Simulation summary

compound & system & functional & remark & result \\
\hline
a-Si$_{3}$N$_{4}$ slab terminated by NH$_{2}$ (4.3 nm⁻²) and NH (4.3 nm⁻²) & reaction Co(CO)3(NO) → Co(CO)2(NO)* + CO, cell footprint 1.16 nm² & HSE06-D3(BJ)//r2SCAN+rVV10 & r2SCAN+rVV10 missed its lab check on barriers; its edge-sharing tetrahedra may be unusually reactive; its electronic state is in doubt; one patch of a glass that a learned potential made; the slab has a lower form & apparent activation energy relative to the separated reactants 0.39 eV \\
amorphous SiO$_{2}$ surface with an OH density of 4.1 nm⁻² & reaction MoOF4 → MoOF3* + F* at a full inhibitor layer of bis(dimethylamino)dimethylsilane (bound by SiMe2(NMe2)2 + H* → SiC4H12N* + C2H7N; 2.1 per nm²), less one molecule per cell,, cell footprint 1.45 nm² & rev-vdW-DF2//r2SCAN+rVV10 & not checked against measurements; one patch of a glass that a learned potential made; the reference layer relaxed to a lower form; the slab has a lower form & apparent activation energy relative to the separated reactants 1.20 eV; ΔE$_{TS}$, inhibited minus uninhibited surface, each at its best site 1.26 eV; ΔE$_{r}$ for forming the adsorbed products from the non-interacting reactants -0.65 eV \\
amorphous HfO$_{2}$ surface with an OH density of 6.7 nm⁻² & reaction O-H* + Hf(NMe2)4 → O-Hf(NMe2)3* + HNMe2 (Hf(NMe2)4 = tetrakis(dimethylamido)hafnium) at a full inhibitor layer of iodoethane (bound by EtI → C2H5* + I*; 1.7 per nm²), cell footprint 1.19 nm² & HSE06-D3(BJ)//r2SCAN+rVV10 & not checked against measurements; one patch of a glass that a learned potential made; other bonds change too & apparent activation energy relative to the separated reactants -1.69 eV; ΔE$_{TS}$, inhibited minus uninhibited surface, each at its best site 0.36 eV; ΔE$_{r}$ for forming the adsorbed products from the non-interacting reactants -2.40 eV; reaction energy to the fully separated products, referenced to the separated reactants -1.39 eV \\
clean ruthenium (0001) surface & reaction HfCp(NMe2)3 → C11H22HfN3* + H* (by C-H scission; HfCp(NMe2)3 = (cyclopentadienyl)tris(dimethylamido)hafnium) at a full inhibitor layer of HCOOH (bound by HCOOH → CHO2* + ½ H2; 7.6 per nm²), less one molecule per cell,, cell footprint 1.57 nm² & rev-vdW-DF2//r2SCAN+rVV10 & not checked against measurements; an unconfirmed saddle; the inhibitors move aside, over an unknown barrier & apparent activation energy relative to the separated reactants 0.15 eV; reaction barrier from the adsorbed state 1.04 eV; ΔE$_{TS}$, inhibited minus uninhibited surface, each at its best site 2.49 eV \\
bare W(110) & reaction [C6H13S]* + HfCl4 → Cl* + [C6H13S]HfCl3 at a full inhibitor layer of hexanethiol (bound by HexSH → C6H13S* + ½ H2; 6.1 per nm²), less one molecule per cell,, 1.48 nm² cell & optB88-vdW//r2SCAN+rVV10 & not checked against measurements; from a constrained structure, not a true saddle; the reference layer relaxed to a lower form; the top may be a constrained point on the way into the layer & apparent activation energy relative to the separated reactants 1.70 eV \\
amorphous Al2O3 with 7.2 OH per nm² & reaction [C2H3O2]* + Mo(C6H6)2 → [C2H3O2]Mo(C6H6)* + C6H6 at a full inhibitor layer of acetic acid (bound by AcOH + OH* → C2H3O2* + H2O; 5.4 per nm²), 1.11 nm² cell & r2SCAN+rVV10 & not checked against measurements; a structure isn't fully relaxed; from a constrained structure, not a true saddle; one patch of a glass that a learned potential made; the reference layer relaxed to a lower form; the slab has a lower form & apparent activation energy relative to the separated reactants 1.02 eV \\